Formula & Case & Method & Remark & Result \\
\hline
a 2-atom Mn cluster on bare ZrN(100) & lowest flat-lying form & r²SCAN+rVV10 & - & smallest Mn-Mn separation within the cluster 2.85 Å; shortest interatomic distance to N in the surface 2.05 Å; Bader net charge on the supported cluster (positive = electron-deficient) -0.16 e; μ_spin(cluster), Hirshfeld 9.2 Bohr magnetons; adhesion energy of the cluster to the support, without cluster relaxation energy (positive = attractive) 4.32 eV \\
a 2-atom Mn cluster on monolayer MoTe2 & lowest heaped or upright form & r²SCAN+rVV10 & an atom lies within the surface & smallest Mn-Mn separation within the cluster 2.21 Å; shortest interatomic distance to Te in the surface 2.42 Å; Bader net charge on the supported cluster (positive = electron-deficient) 0.65 e; μ_spin(cluster), Hirshfeld 0.0 Bohr magnetons; adhesion energy of the cluster to the support, without cluster relaxation energy (positive = attractive) 2.31 eV \\